- clean (110) surface of tungsten, reaction [C4H11O3P]* + Mo(CO)6 → [C4H11O3P]Mo(CO)5* + CO at a full inhibitor layer of butylphosphonic acid (bound by BuPO3H2 → PC4H10O3* + ½ H2; 5.4 per nm²), 1.48 nm² periodic slab, gas held at 10 Pa: transition-state theory on optB88-vdW//r2SCAN+rVV10 (remark: not checked against measurements; from a constrained structure, not a true saddle; the final products' energy is unknown; with estimated vibrations) common logarithm of the net per-site reaction rate in s⁻¹ at 150 °C, competition from other reactions ignored -59.8, common logarithm of the net per-site reaction rate in s⁻¹ at 250 °C, competition from other reactions ignored -48.9, common logarithm of the net per-site reaction rate in s⁻¹ at 350 °C, competition from other reactions ignored -41.4